the transition state of the gas-phase protolysis SiH(N(CH3)2)3 + PH3 → CH3N(CH3)Si(N(CH3)2)(PH2)N(CH3)CH3 + H2, singlet path
functional: ωB97X-D3(BJ)
magnitude of the imaginary vibrational frequency: 1257 1/cm
Si–H bond length (additional bond between the reactants): 1.69 Å
MBO(Si–H) for the additional bond between reactants 1 and 2: 0.25
H–P bond length (additional bond between the reactants): 2.83 Å
MBO(H–P) for the additional bond between reactants 1 and 2: 0.13
Hirshfeld partial charge summed over the first reactant's atoms: 0.12 e

the transition state of the gas-phase oxidative addition MoCl4 + GeH4 → MoH(GeH3)Cl4, singlet path
functional: ωB97X-D3(BJ)
magnitude of the imaginary vibrational frequency: 73 1/cm
Hirshfeld partial charge summed over the first reactant's atoms: -0.04 e

Nb(CH₃O)Cl₄ + CH₃OH → Nb(CH₃O)₂Cl₃ + HCl TS (protolysis, gas phase), singlet-state reaction
functional: ωB97X-D3(BJ)
magnitude of the imaginary vibrational frequency: 480 1/cm
Hirshfeld partial charge summed over the first reactant's atoms: 0.00 e

transition state for acid hydrolysis of the Al-O bond of AlF₂(H₂O)-OAl(OH)₂(H₂O) (an Al₂O₃ cluster model) by H₃O⁺ in water, 3 further explicit waters, etchant at 1 mol/L, hydrolysis; at this point: Al-O breaks
functional: B3LYP-D4/C-PCM
magnitude of the imaginary vibrational frequency: 38 1/cm

the transition state of the gas-phase ligand exchange NiCl2 + SiH(CH3)3 → NiHCl + SiCl(CH3)3, triplet path
functional: ωB97X-D3(BJ)
magnitude of the imaginary vibrational frequency: 149 1/cm
Ni–Si bond length (additional bond between the reactants): 2.90 Å
MBO(Ni–Si) for the additional bond between reactants 1 and 2: 0.20
Hirshfeld partial charge summed over the first reactant's atoms: -0.11 e
sum of atomic spin populations over the first reactant: 1.83

saddle point for the gas-phase InCl₃ + SiH₂I₂ → InCl₂I + SiH₂ClI ligand-exchange reaction, singlet-state reaction
functional: ωB97X-D3(BJ)
magnitude of the imaginary vibrational frequency: 130 1/cm
Hirshfeld partial charge summed over the first reactant's atoms: -0.09 e

transition state of the gas-phase reaction Mo(N(CH3)2)4 + Si(NH2)4 → Mo(N(CH3)2)3(NH2) + Si(NH2)3(N(CH3)2), singlet path, step 1 of 2; second reactant: a molecular model of an amino group; surface modeled: silicon nitride
functional: ωB97X-D3(BJ)
magnitude of the imaginary vibrational frequency: 89 1/cm
Hirshfeld partial charge summed over the first reactant's atoms: -0.10 e

transition state of the gas-phase protolysis Rh(hfac)(CO)2 + N2H4 → Rh(NH2NH)(CO)2 + Hhfac, singlet path, step 1 of 2; Hhfac: hexafluoroacetylacetone (enol), hfac: hexafluoroacetylacetonate
functional: ωB97X-D3(BJ)
magnitude of the imaginary vibrational frequency: 67 1/cm
Hirshfeld partial charge summed over the first reactant's atoms: -0.33 e